Simulation summary

LAK run on GeNbNi (#139) finished: formation enthalpy = -0.44 eV/atom
PBEsol run on CrGaV2O8 (C2/m) finished: formation enthalpy = -2.20 eV/atom
r²SCAN run on FK2O3Sb (#107) finished: formation enthalpy = -2.03 eV/atom
PBEsol run on CdK2O4Pb (#121) finished: formation enthalpy = -1.12 eV/atom